DFT results

We ran r2SCAN meta-GGA on an O atom (bonded to 3 In and 1 Ga; 3.80 Å from the defect) at an O vacancy (charge 0; the missing O was bonded to 2 In and 1 Ga; nearest metals In at 1.5 Å, In at 2.0 Å, Ga at 2.1 Å, Ga at 3.2 Å and Zn at 3.4 Å) in In-Ga-Zn oxide (amorphous, 2:1:2 metal atomic ratio) (remark: such values missed their lab check; a learned potential made the glass) and found that its ¹⁷O quadrupolar coupling constant C_Q is 1.44 MHz and its EFG tensor asymmetry is 0.23. We ran r2SCAN with semicore states on an O atom (bonded to 3 Ga and 1 Zn at 1.85 to 2.29 Å) in amorphous ternary oxide containing gallium and zinc in a mole ratio of 2 to 1 (non-defective cell, melt-quench realization 3) (remark: such values missed their lab check; a learned potential made the glass) and found that its ¹⁷O quadrupolar coupling constant C_Q is 2.31 MHz. We ran r2SCAN meta-GGA on an O atom (bonded to 3 Ga; 2.97 Å from the defect) at an O vacancy holding one H (charge +1; as H on metal; the missing O was bonded to 1 Ga and 3 Zn; nearest metals Zn at 1.9 Å, Zn at 1.9 Å, Ga at 2.4 Å, Zn at 3.0 Å and Ga at 3.4 Å) in amorphous In-Ga-Zn oxide (In:Ga:Zn = 1:3:2) (remark: such values missed their lab check; a learned potential made the glass) and found that its ¹⁷O quadrupolar coupling constant C_Q is -3.86 MHz and its EFG tensor asymmetry is 0.87. When an O atom (bonded to 2 Ga; 3.21 Å from the defect) at an O vacancy (charge +2; the missing O was bonded to 1 In and 2 Ga; nearest metals In at 2.1 Å, Ga at 2.2 Å, Ga at 2.4 Å, Ga at 3.0 Å and Ga at 3.7 Å) in amorphous ternary oxide containing indium and gallium in a mole ratio of 1 to 2 is calculated with LAK on r2SCAN geometries (remark: such values missed their lab check; a learned potential made the glass; includes a lasting rearrangement of the glass), the ¹⁷O quadrupolar coupling constant C_Q is -5.72 MHz. When an O atom (bonded to 1 Ga and 3 Zn at 1.97 to 2.00 Å) in amorphous ternary oxide containing gallium and zinc in a mole ratio of 1 to 2 (non-defective cell, melt-quench realization 6) is calculated with r2SCAN with semicore states (remark: such values missed their lab check; a learned potential made the glass), the ¹⁷O quadrupolar coupling constant C_Q is -1.95 MHz. We ran r2SCAN meta-GGA on an O atom (bonded to 2 In and 1 Ga; 2.78 Å from the defect) at an O vacancy holding one H (charge -1; as H on metal; the missing O was bonded to 1 In and 2 Ga; nearest metals Ga at 1.8 Å, Ga at 2.0 Å, In at 2.4 Å, Ga at 2.8 Å and In at 3.1 Å) in amorphous In-Ga oxide (In:Ga = 2:1) (remark: such values missed their lab check; a learned potential made the glass; it may ionize in a larger cell; metals trap two of the electrons, and in HSE06 such forms are almost never as stable as charge +1) and found that its ¹⁷O quadrupolar coupling constant C_Q is 5.42 MHz and its EFG tensor asymmetry is 0.71. We ran HSE06 on r2SCAN geometries on an O atom (bonded to 2 Ga and 1 Zn; 2.79 Å from the defect) at an O vacancy (charge +2; the missing O was bonded to 2 In and 1 Ga; nearest metals In at 2.3 Å, In at 2.3 Å, Ga at 3.2 Å, Ga at 3.3 Å and Ga at 3.3 Å) in In-Ga-Zn oxide (amorphous, 1:1:2 metal atomic ratio) (remark: such values missed their lab check; a learned potential made the glass; includes a lasting rearrangement of the glass) and found that its ¹⁷O quadrupolar coupling constant C_Q is 5.66 MHz. We ran LAK on r2SCAN geometries on an O atom (bonded to 3 Ga; 2.95 Å from the defect) at an O vacancy with one H 3.9 Å away (charge +1; as H on metal; the missing O was bonded to 3 Ga; the metals nearest to the vacant site are Ga at 1.8 Å, Ga at 2.1 Å, Ga at 2.4 Å, Ga at 2.9 Å and Ga at 3.2 Å) in amorphous ternary oxide containing gallium and zinc in a mole ratio of 5 to 1 (remark: such values missed their lab check; a learned potential made the glass) and found that its ¹⁷O quadrupolar coupling constant C_Q is 4.99 MHz. We ran r2SCAN with semicore states on an O atom (bonded to 3 Ga at 1.84 to 2.17 Å) in amorphous Ga2O3 (defect-free, quenched sample 8) (remark: such values missed their lab check; a learned potential made the glass) and found that its ¹⁷O quadrupolar coupling constant C_Q is 5.21 MHz. We ran LAK on r2SCAN geometries on an O atom (bonded to 1 Ga and 3 Zn at 1.87 to 2.20 Å) in amorphous ternary oxide containing gallium and zinc in a mole ratio of 1 to 5 (non-defective cell, melt-quench realization 3) (remark: such values missed their lab check; a learned potential made the glass) and found that its ¹⁷O quadrupolar coupling constant C_Q is 2.72 MHz. We ran LAK on r2SCAN geometries on an O atom (bonded to 1 In and 3 Zn at 1.88 to 2.15 Å) in amorphous ternary oxide containing indium and zinc in a mole ratio of 1 to 5 (non-defective cell, melt-quench realization 4) (remark: such values missed their lab check; a learned potential made the glass; the sign means little, as η is near 1) and found that its ¹⁷O quadrupolar coupling constant C_Q is 1.88 MHz. When an O atom (bonded to 2 In and 2 Ga; to 2 In and 1 Ga without the defect; 2.86 Å from the defect) at an O vacancy holding one H (charge -1; as H on metal; the missing O was bonded to 2 In, 1 Ga and 1 Zn; nearest metals Zn at 1.8 Å, Ga at 2.0 Å, In at 2.2 Å, In at 2.6 Å and In at 3.3 Å) in amorphous In-Ga-Zn oxide (In:Ga:Zn = 3:2:1) is calculated with LAK on r2SCAN geometries (remark: such values missed their lab check; a learned potential made the glass; it may ionize in a larger cell; metals trap two of the electrons, and in HSE06 such forms are almost never as stable as charge +1; includes a lasting rearrangement of the glass), the ¹⁷O quadrupolar coupling constant C_Q is 2.97 MHz. We ran LAK on r2SCAN geometries on an O atom (bonded to 3 In; 3.36 Å from the defect) at interstitial H (charge -1; as H on metal; nearest metals In at 1.9 Å, In at 2.0 Å, In at 2.8 Å, In at 3.3 Å and In at 3.6 Å) in amorphous In2O3 (remark: such values missed their lab check; a learned potential made the glass; usually not the lowest form at this charge) and found that its ¹⁷O quadrupolar coupling constant C_Q is 5.36 MHz. We ran r2SCAN meta-GGA on an O atom (bonded to 3 In and 1 Ga; 3.99 Å from the defect) at an O vacancy holding two H (charge 0; as two H on metals; the missing O was bonded to 1 In, 1 Ga and 1 Zn; nearest metals Zn at 1.8 Å, Ga at 2.1 Å, In at 2.6 Å, Ga at 3.1 Å and Ga at 3.2 Å) in In-Ga-Zn oxide (amorphous, 1:2:1 metal atomic ratio) (remark: such values missed their lab check; a learned potential made the glass) and found that its ¹⁷O quadrupolar coupling constant C_Q is 3.09 MHz and its EFG tensor asymmetry is 0.80. We ran HSE06 on r2SCAN geometries on an O atom (bonded to 3 In and 1 Zn; 3.51 Å from the defect) at an O vacancy (charge +2; the missing O was bonded to 4 Zn; nearest metals Zn at 2.0 Å, Zn at 2.1 Å, Zn at 2.1 Å, Zn at 2.3 Å and Ga at 3.3 Å) in In-Ga-Zn oxide (amorphous, 5:1:6 metal atomic ratio) (remark: such values missed their lab check; a learned potential made the glass; the sign means little, as η is near 1) and found that its ¹⁷O quadrupolar coupling constant C_Q is 2.58 MHz. When an O atom (bonded to 2 In and 1 Zn; to 3 In and 1 Zn without the defect; 3.35 Å from the defect) at interstitial H (charge -1; as a hydroxyl; nearest metals Ga at 2.4 Å, In at 2.6 Å, In at 2.7 Å, In at 2.7 Å and In at 3.2 Å) in In-Ga-Zn oxide (amorphous, 10:1:1 metal atomic ratio) is calculated with r2SCAN meta-GGA (remark: such values missed their lab check; a learned potential made the glass; metals trap two of the electrons, and in HSE06 such forms are almost never as stable as charge +1; includes a lasting rearrangement of the glass), the ¹⁷O quadrupolar coupling constant C_Q is 4.81 MHz and the EFG tensor asymmetry is 0.80.